{"formula": "BiAuIn₄Se₈", "sg": "R3m, #160", "xc": "r²SCAN+rVV10", "n(Bi 6s) per atom summed over filled states": 2.0, "mean energy of the filled bismuth 6s states measured from the valence band edge [eV]": -9.86, "n(Bi 6p) per atom summed over filled states": 2.3, "n(Au 5d) per atom summed over filled states": 9.7, "mean energy of the filled gold 5d states measured from the valence band edge [eV]": -2.96, "n(In 5s) per atom summed over filled states": 1.0}